HSE06 run on O_S(inner) in freestanding 1L TiS3 (remark: not checked against measurements) finished: formation energy of the neutral defect, referenced to O2 gas and α-S = -1.42 eV
r²SCAN+rVV10 run on Ti interstitial impurity inside a free-standing trigonal-prismatic (2H) WS2 monolayer (remark: the same atoms are lower as another defect; not checked against measurements) finished: neutral-defect formation energy with μ_Ti from hcp Ti = 4.23 eV
rev-vdW-DF2 run on Cr interstitial impurity inside a free-standing trigonal-prismatic (2H) WSe2 monolayer (remark: the same atoms are lower as another defect; not checked against measurements) finished: ΔHf(q = 0) vs bcc Cr = 3.91 eV
HSE06 run on free-standing 2H-MoS2 monolayer containing Cr_Mo beside V_S (remark: a hybrid suits the metal reservoir poorly; a lower bound, as the guest's own compounds aren't counted; not checked against measurements) finished: formation energy of the neutral defect under Mo-rich conditions, with μ_Cr referenced to bcc Cr = 2.72 eV, formation energy of the neutral defect under S-rich conditions, with μ_Cr referenced to bcc Cr = 1.26 eV
HSE06 run on vacancy of Se in free-standing monolayer WSSe (Janus 2H) (remark: not checked against measurements) finished: energy of formation when neutral, from solid selenium = 2.60 eV
HSE06 run on Zr on Mo's site beside a vacancy of Te in free-standing monolayer 2H-MoTe2 (remark: not checked against measurements) finished: formation energy when neutral (from hcp Zr, bcc Mo and solid Te) = 1.23 eV
r²SCAN+rVV10 run on Br_S in free-standing monolayer 1T-PtS2 (remark: not checked against measurements) finished: E_form of the neutral defect relative to elemental solid Br and α-S = 0.93 eV
HSE06 run on freestanding monolayer h-BN with Ta substituted at the B site (remark: depends on the cell's size; not checked against measurements) finished: E_f(q = 0) relative to bcc Ta and α-B = 6.43 eV